gaseous Fe(dmbd)⁻, sextet, anion of: (2,3-dimethylbutadiene)iron by ωB97X-D3(BJ) (remark: a ground state's spin is unsure; the ion may have a lower form) => shortest central atom–ligand distance d(Fe–C) 2.167 Å, longest Fe–C distance from the central atom to a ligand 2.187 Å
gaseous Fe(C6H6)(C4H6), C4H6: butadiene by PBE0-D3(BJ) => closest Fe-C separation between the central atom and its ligands 1.989 Å, longest Fe–C coordination distance at the Fe center 2.081 Å, intrinsic atomic orbital charge on the central Fe 0.75 e, atoms-in-molecules (AIM) charge of the central Fe atom 0.76 e
gaseous FeCpMe(CO)⁺, quartet, cation of: carbonyl(cyclopentadienyl)(methyl)iron by ωB97X-D3(BJ) (remark: a ground state's spin is unsure) => shortest central atom–ligand distance d(Fe–C) 1.946 Å, longest Fe–C distance from the central atom to a ligand 2.270 Å, bond angle ∠(C–Fe–C) 104 deg, ∠(C–Fe–Cp)_min 123 deg, maximum C–Fe–Cp angle 133 deg
gaseous Fe(CO)4(SMe2)⁺, doublet, cation of: tetracarbonyl(dimethyl sulfide)iron by ωB97X-D3(BJ) => shortest central atom–ligand distance d(Fe–C) 1.859 Å, longest Fe–C distance from the central atom to a ligand 1.915 Å, interatomic distance d(Fe-S) 2.294 Å, minimum C-Fe-C angle 89 deg, largest C–Fe–C bond angle 169 deg, C-Fe-S bond angle (min.) 90 deg
gaseous FeCpMe(CO), name: carbonyl(cyclopentadienyl)(methyl)iron by ωB97X-D3(BJ) => shortest central atom–ligand distance d(Fe–C) 1.810 Å, longest Fe–C distance from the central atom to a ligand 2.217 Å, bond angle ∠(C–Fe–C) 94 deg, ∠(C–Fe–Cp)_min 131 deg, maximum C–Fe–Cp angle 135 deg
gaseous FeCpH(CO)2, name: dicarbonyl(cyclopentadienyl)hydridoiron by ωB97X-D3(BJ) => shortest central atom–ligand distance d(Fe–C) 1.764 Å, longest Fe–C distance from the central atom to a ligand 2.100 Å, distance between the central Fe atom and a coordinating H atom 1.485 Å, bond angle ∠(C–Fe–C) 95 deg, C–Fe–Cp bond angle 129 deg, C-Fe-H bond angle (min.) 83 deg
gaseous Fe(C2H4)(CO)4 by PBE0-D3(BJ) => closest Fe-C separation between the central atom and its ligands 1.773 Å, longest Fe–C coordination distance at the Fe center 2.091 Å, intrinsic atomic orbital charge on the central Fe 0.57 e, atoms-in-molecules (AIM) charge of the central Fe atom 0.74 e